{"formula": "ZnO(0001) (wurtzite, hydroxylated, 5.6 bridging OH/nm²)", "case": "C atom (bonded to O and Mo; one of 5 alike) of intact adsorbed Mo(CO)6, coverage 0.92 per nm²", "xc": "r2SCAN ΔSCF on r2SCAN+rVV10 geometries", "remark": "not checked against measurements; the slab has an unscreened polarization field; a bond of the surface opens", "C 1s XPS chemical shift vs. C bonded to O and Mo in gaseous molybdenum hexacarbonyl [eV]": -3.65, "initial-state part of the C 1s shift (relative to C bonded to O and Mo in gaseous hexacarbonylmolybdenum) [eV]": -2.34, "final-state (screening) part of the C 1s shift (relative to C bonded to O and Mo in gaseous hexacarbonylmolybdenum) [eV]": -1.31}
{"formula": "SiO2(101) (α-cristobalite, 4.9 F nm⁻²)", "case": "C atom (bonded to 3 H and C; one of 2 alike) of intact adsorbed AlMe2(OiPr), coverage 0.61 per nm²", "xc": "r2SCAN ΔSCF on r2SCAN+rVV10 geometries", "remark": "not checked against measurements", "C 1s ΔBE relative to C bound to 3 H and C in gas-phase DMAI [eV]": 0.89, "initial-state part of the C 1s shift (relative to C bonded to 3 H and C in gaseous AlMe2(OiPr)) [eV]": 1.47, "screening contribution to the C 1s CLS vs. C bonded to 3 H and C in gas-phase Me2AlOiPr [eV]": -0.58}
{"formula": "pristine GaN (10-10) facet", "case": "C atom (bonded to 3 H and Al; one of 2 alike) of intact adsorbed AlMe3, coverage 1.01 per nm²", "xc": "PBEsol ΔSCF on r2SCAN+rVV10 geometries", "remark": "not checked against measurements; partly dissociated, with a bond stretched by over 18%; at best metastable, as a reacted form is lower", "C 1s XPS chemical shift vs. gas-phase Al(CH3)3 (its C bonded to 3 H and Al) [eV]": -1.08}
{"formula": "pristine RuAl (110) facet", "case": "C atom (in C12H13Ru; bonded to H, 2 C and Ru, and to Ru of the surface) of reacted (benzene)(1,3-cyclohexadiene)ruthenium (split into C12H13Ru (on Al and Ru) and H (on Ru)), coverage 1.00 per nm²", "xc": "r2SCAN ΔSCF on r2SCAN+rVV10 geometries", "remark": "not checked against measurements; other products may be lower", "core-level C 1s binding-energy shift (relative to C bonded to H, 2 C and Ru in gaseous Ru(C6H6)(chd), C-C 1.42 to 1.43 Å, C-Ru 2.13 Å, after adding the adsorbate-free surface's work function) [eV]": -0.29, "initial-state part of the C 1s shift (relative to C bonded to H, 2 C and Ru in gaseous Ru(C6H6)(chd), C-C 1.42 to 1.43 Å, C-Ru 2.13 Å, after adding the adsorbate-free surface's work function) [eV]": 2.18, "final-state (screening) part of the C 1s shift (relative to C bonded to H, 2 C and Ru in gaseous Ru(C6H6)(chd), C-C 1.42 to 1.43 Å, C-Ru 2.13 Å, after adding the adsorbate-free surface's work function) [eV]": -2.47}
{"formula": "amorphous HfO2 with 6.7 F per nm²", "case": "C atom (bonded to 3 H and C; one of 2 alike) of intact adsorbed iPrOH, coverage 0.84 per nm²", "xc": "PBEsol ΔSCF on r2SCAN+rVV10 geometries", "remark": "not checked against measurements; one small patch, and a learned potential made the glass; the surface is metastable, as it has a lower form; a bond of the surface opens", "C 1s BE shift relative to C bonded to 3 H and C in isolated gas-phase IPA, 2-atom average [eV]": 0.13}
{"formula": "adsorbate-free Cu (100) facet", "case": "C atom (bonded to 2 O and C) of intact adsorbed acetic acid, coverage 0.99 per nm²", "xc": "RPBE ΔSCF on r2SCAN+rVV10 geometries", "remark": "not checked against measurements", "C 1s binding energy shift with respect to C bound to 2 O and another C in gaseous AcOH (adsorbate-free surface's work function added) [eV]": -2.99}
{"formula": "silicon (100) surface (2×1) whose dimers each carry one hydrogen atom and one NH2 group, with all the groups on the same side of the row", "case": "C atom (in C9H24HfN3; bonded to 3 H and N; one of 3 alike) of the adsorbed product of the step N-H* + Hf(NEtMe)4 → N-Hf(NEtMe)3* + HNEtMe, coverage 0.85 per nm²", "xc": "HSE06 ΔSCF on r2SCAN+rVV10 geometries", "remark": "not checked against measurements; the product may have lower forms", "carbon 1s core-electron binding-energy shift relative to C bonded to 3 H and N in gaseous Hf(NEtMe)4, averaged over 4 such atoms [eV]": -1.15}
{"formula": "adsorbate-free Mo (110) facet", "case": "C atom (bonded to 3 H and Si; one of 3 alike) of intact adsorbed SiMe3(OEt), coverage 0.89 per nm²", "xc": "RPBE ΔSCF on r2SCAN+rVV10 geometries", "remark": "not checked against measurements; the hole is probably overscreened in this small cell; a charge-transfer final state, so the main line may lie higher", "core-level C 1s binding-energy shift (relative to C bonded to 3 H and Si in gaseous SiMe3(OEt), after adding the adsorbate-free surface's work function) [eV]": 0.08}
{"formula": "amorphous InGaZnO4 bearing 6.9 OH groups per square nanometer", "case": "C atom (in a molecule with no bond to the surface; bonded to O and Mo; one of 6 alike) of intact adsorbed Mo(CO)6, coverage 0.86 per nm²", "xc": "PBEsol ΔSCF on r2SCAN+rVV10 geometries", "remark": "not checked against measurements; one small patch, and a learned potential made the glass; the surface is metastable, as it has a lower form", "C 1s XPS chemical shift vs. C bonded to O and Mo in gaseous molybdenum hexacarbonyl [eV]": -1.25}
{"formula": "amorphous Al2O3 bearing 7.2 OH groups per square nanometer", "case": "C atom (bonded to 2 H, N and C; one of 6 alike) of intact adsorbed Ta(NtBu)(NEt2)3, coverage 0.45 per nm²", "xc": "r2SCAN ΔSCF on r2SCAN+rVV10 geometries", "remark": "not checked against measurements; one small patch, and a learned potential made the glass; the surface is metastable, as it has a lower form; at best metastable, as a reacted form is lower", "core-level C 1s binding-energy shift (relative to C bonded to 2 H, N and C in gaseous Ta(NtBu)(NEt2)3, a mean over 6 such atoms) [eV]": -0.83, "initial-state part of the C 1s shift (relative to C bonded to 2 H, N and C in gaseous Ta(NtBu)(NEt2)3, a mean over 6 such atoms) [eV]": -0.16, "final-state (screening) part of the C 1s shift (relative to C bonded to 2 H, N and C in gaseous Ta(NtBu)(NEt2)3, a mean over 6 such atoms) [eV]": -0.67}
{"formula": "O-precovered Ru(0001) (0.25 ML, hcp sites, 2×2)", "case": "C atom (bonded to 2 H, N and C) of intact adsorbed HNEtMe, coverage 0.99 per nm²", "xc": "RPBE ΔSCF on r2SCAN+rVV10 geometries", "remark": "not checked against measurements", "core-level C 1s binding-energy shift (relative to C bonded to 2 H, N and C in gaseous HNEtMe, after adding the adsorbate-free surface's work function) [eV]": -0.80}
{"formula": "clean β-Si3N4(0001) slab", "case": "C atom (in C4H9Si; bonded to 2 H and Si, and to Si of the surface; one of 3 alike) of reacted SiMe4 (split into C4H9Si (on Si) and 3 × H (on N)), coverage 0.67 per nm²", "xc": "PBEsol ΔSCF on r2SCAN+rVV10 geometries", "remark": "not checked against measurements; the surface is metastable, as it has a lower form; other products may be lower", "core-level C 1s binding-energy shift (relative to C bonded to 3 H and Si in gaseous SiMe4) [eV]": -0.23}
{"formula": "nitrided SiO2 layer on the basal faces of 4H-SiC", "case": "C atom (bonded to 4 Si at 1.86 to 2.00 Å; 2.8 Å from the defect's centre; 1.3 Å into the 4H-SiC from the interface at the Si face (0001) of 4H-SiC) at interstitial H (charge -1; 1.5 Å into the amorphous SiO2 from the interface at the Si face (0001) of 4H-SiC) in a stack", "xc": "HSE06 ΔSCF", "remark": "atoms' shifts narrowly missed their lab check; one small model of the interface; includes a wider rearrangement of the stack; atoms move off their sites", "XPS binding-energy shift of C 1s from the same atom's defect-free value [eV]": 0.50}
{"formula": "C", "sg": "Fd-3m", "case": "vacancy of C next to interstitial H, charge -3, atom: C with 3 C at 1.48 Å, 1.7 Å from the defect", "xc": "r2SCAN ΔSCF", "remark": "such values missed their lab check; one k-point can split like atoms by about 0.3 eV", "binding-energy shift of the C 1s photoemission peak from its position in the defect-free material [eV]": -6.07, "initial-state contribution to the C 1s core-level shift relative to the perfect crystal [eV]": -5.97, "final-state relaxation contribution to the C 1s BE shift from the perfect-lattice value [eV]": -0.10}
{"formula": "bare TiN(100)", "case": "C atom (in C4H12HfN2; bonded to 3 H and N; C-N 1.44 Å) of the adsorbed product of the step Hf(NMe2)3* → Hf(NMe2)2* + NMe2* (earlier: Hf(NMe2)4 dissociates at its bond to NMe2), coverage 0.86 per nm²", "xc": "PBEsol ΔSCF on r2SCAN+rVV10 geometries", "remark": "not checked against measurements; the program warned about the relaxation's electronic state; the product may have lower forms; the hole is probably overscreened in this small cell", "core-level C 1s binding-energy shift (relative to C bonded to 3 H and N in gaseous Hf(NMe2)4, a mean over 8 such atoms, after adding the adsorbate-free surface's work function) [eV]": -1.74}
{"formula": "hydroxylated bixbyite In2O3(111), with 3.4 bridging OH per nm²", "case": "C atom (in C4H10Ga; bonded to 3 H and C; one of 2 alike) of the adsorbed product of the step O-H* + GaEt3 → O-GaEt2* + C2H6, coverage 0.56 per nm²", "xc": "r2SCAN ΔSCF on r2SCAN+rVV10 geometries", "remark": "not checked against measurements; the product may have lower forms", "C 1s core-level shift with respect to C bound to 3 H and one C in gas-phase triethylgallium [eV]": -1.54, "initial-state part of the C 1s shift (relative to C bonded to 3 H and C in gaseous GaEt3) [eV]": -0.45, "final-state (screening) part of the C 1s shift relative to C bonded to 3 H and C in gaseous GaEt3 [eV]": -1.09}
{"formula": "Pt(111) slab with a p(2×2) array of O adatoms in threefold fcc positions (¼ monolayer)", "case": "C atom (in C9H15Pt; bonded to 2 H and C, and to Pt of the surface) of the adsorbed product of the step Pt(MeCp)Me3 → C9H15Pt* + H* (Pt(MeCp)Me3 dissociates at a C-H bond of the ring's methyl), coverage 0.94 per nm²", "xc": "PBEsol ΔSCF on r2SCAN+rVV10 geometries", "remark": "not checked against measurements; the program warned about the relaxation's electronic state; the product may have lower forms", "core-level C 1s binding-energy shift (relative to C bonded to H, 2 C and Pt in gaseous Pt(MeCp)Me3, C-C 1.43 Å, C-Pt 2.33 Å, after adding the adsorbate-free surface's work function) [eV]": -0.61}
{"formula": "F/AlN(0001) at θ = 0.75 F per surface Al", "case": "C atom (bonded to O, and to Al of the surface) of intact adsorbed CO, coverage 1.00 per nm²", "xc": "PBEsol ΔSCF on r2SCAN+rVV10 geometries", "remark": "not checked against measurements; the slab has an unscreened polarization field; a bond of the surface opens; less sure, as electrons probably drifted into a level that the hole pulls down", "C 1s binding energy minus that of C bonded to O in gaseous CO [eV]": -1.25}
{"formula": "adsorbate-free Ir (111) facet", "case": "C atom (bonded to 2 H, N and C; one of 6 alike) of intact adsorbed Ta(NtBu)(NEt2)3, coverage 0.63 per nm²", "xc": "r2SCAN ΔSCF on r2SCAN+rVV10 geometries", "remark": "not checked against measurements", "core-level C 1s binding-energy shift (relative to C bonded to 2 H, N and C in gaseous Ta(NtBu)(NEt2)3, a mean over 6 such atoms, after adding the adsorbate-free surface's work function) [eV]": -0.40, "initial-state part of the C 1s shift (relative to C bonded to 2 H, N and C in gaseous Ta(NtBu)(NEt2)3, a mean over 6 such atoms, after adding the adsorbate-free surface's work function) [eV]": 1.82, "final-state (screening) part of the C 1s shift (relative to C bonded to 2 H, N and C in gaseous Ta(NtBu)(NEt2)3, a mean over 6 such atoms, after adding the adsorbate-free surface's work function) [eV]": -2.22}
{"formula": "adsorbate-free W (110) facet", "case": "C atom (bonded to H and 2 C, and to 2 W of the surface; C-C 1.45 to 1.47 Å, C-surface W 2.37 to 2.52 Å) of intact adsorbed benzotriazole, coverage 0.88 per nm²", "xc": "PBEsol ΔSCF on r2SCAN+rVV10 geometries", "remark": "not checked against measurements", "core-level C 1s binding-energy shift (relative to C bonded to H and 2 C in gaseous benzotriazole, 1.38 and 1.40 Å from its heavy neighbours, after adding the adsorbate-free surface's work function) [eV]": -0.69}
{"formula": "gaseous N,N'-dimethylacetamidine (HMe-amd)", "case": "C atom (bonded to 2 N and C), isolated molecule", "xc": "all-electron r2SCAN ΔSCF on r2SCAN+rVV10 geometries", "XPS chemical shift of C 1s vs. C bonded to 4 H in CH4(g) [eV]": 1.20}
{"formula": "hydroxylated monoclinic ZrO2(001), with 7.5 bridging OH per nm²", "case": "C atom (in C9H24N3Zr; bonded to 3 H and N; one of 3 alike) of the adsorbed product of the step O-H* + Zr(NEtMe)4 → O-Zr(NEtMe)3* + HNEtMe, coverage 0.93 per nm²", "xc": "r2SCAN ΔSCF on r2SCAN+rVV10 geometries", "remark": "not checked against measurements; the product may have lower forms", "C 1s CLS relative to gas-phase Zr(NEtMe)4 reference (C bonded to 3 H and N, mean over 4 atoms) [eV]": -0.62, "initial-state part of the C 1s shift (relative to C bonded to 3 H and N in gaseous Zr(NEtMe)4, a mean over 4 such atoms) [eV]": 0.49, "final-state (screening) part of the C 1s shift (relative to C bonded to 3 H and N in gaseous Zr(NEtMe)4, a mean over 4 such atoms) [eV]": -1.11}